{"compound": "half-monolayer (2×1) phase of O in triply coordinated sites on Mo(110)", "system": "Mo atom (bonded to O and 4 Cl, and to O of the surface) of intact adsorbed MoOCl4, surface coverage 0.89 nm⁻²", "method": "PBEsol ΔSCF on r²SCAN+rVV10 geometries", "remark": "not checked against measurements; partly dissociated, with a bond stretched by over 18%; at best metastable, as a reacted form is lower; about the mean of a spin-split line; less sure for a transition metal in a compound", "vacuum-referenced Mo 3d5/2 BE shift (WF of the adsorbate-free surface added) from Mo coordinated to O and 4 Cl in MoOCl4 vapor [eV]": -5.56}
{"compound": "aminated m-HfO2(001) surface with bridging NH2 and bridging OH coverages of 3.8 and 3.8 nm⁻², respectively", "system": "Mo atom (in ClMoO2; bonded to 2 O and Cl, and to N and O of the surface) of the adsorbed product of the step N-H* + MoO2Cl2 → N-MoO2Cl* + HCl, surface coverage 0.95 nm⁻²", "method": "PBEsol ΔSCF on r²SCAN+rVV10 geometries", "remark": "not checked against measurements; the surface is metastable, as it has a lower form; the product may have lower forms; less sure, as electrons probably drifted into a level that the hole pulls down; less sure for a transition metal in a compound", "Mo 3d5/2 XPS chemical shift vs. Mo bonded to 2 O and 2 Cl in MoO2Cl2 vapor [eV]": -3.16}
{"compound": "Al(111) (clean surface)", "system": "Mo atom (in F4Mo; bonded to 4 F, and to Al of the surface) of reacted MoF6 (split into F4Mo (on Al) and 2 × F (on Al)), surface coverage 0.91 nm⁻²", "method": "r²SCAN ΔSCF on r²SCAN+rVV10 geometries", "remark": "not checked against measurements; other products may be lower; less sure for a transition metal in a compound", "E_B(Mo 3d5/2) + Φ(adsorbate-free surface) − E_B(Mo 3d5/2 of Mo bonded to 6 F in gas-phase MoF6) [eV]": -11.12, "Mo 3d5/2 binding-energy shift excluding final-state relaxation, with the pre-adsorption surface work function added (reference: Mo bonded to 6 F in gas-phase MoF6) [eV]": -6.32, "final-state (FS) term of the Mo 3d5/2 CLS (ref. Mo bound to 6 F in MoF6 gas, adsorbate-free surface WF added) [eV]": -4.80}